Computed values

Compound  Symmetry  System  Method  Remark  Result  measured
LiAlAs2O7  C2  -  DFT (PBE)  -  mean atomic volume 11.3 Å³ per atom  -
SnZnO2  P4mm  -  optB88-vdW  doubtful: the cell is unstable against strain in DFT  bulk modulus 45 GPa  -
Zn4SnS6  Cc  -  MACE-MPA-0 (machine-learned potential)  without LO-TO splitting  highest optical phonon frequency at Γ 411 cm⁻¹  -
IrPt3Si4  Pm  +2.4% biaxial strain in the (010) plane  SCAN  -  electronic DOS in a window of about ±0.2 eV centered on the Fermi energy 0.229 states/eV per atom  -
PtAs2  P-3m1  -  DFT-LDA  -  electronic DOS in a window of about ±0.2 eV centered on the Fermi energy 0.417 states/eV per atom; average Fermi velocity 10.37 10⁵ m/s  -
fluorite-type HgF2  -  -  DFT (PBE)  -  unit-cell parameter a 5.651 Å; mass per unit volume 8.782 g cm⁻³; mean nearest-neighbour distance 2.447 Å  a = 5.55 Å (fluorite type (C1))
MgZnO2  P-3m1  +2.4% uniaxial strain along [11-20]  PET-MAD-S 1.6 (machine-learned potential)  -  wavenumber of the lowest-lying optical phonon at the Brillouin zone centre (negative if imaginary) 81.10 cm⁻¹  -
WSeO6  P4mm  -  DFT (PBE)  doubtful: it includes the strain energy of another functional's geometry  formation energy -1.02 eV per atom  -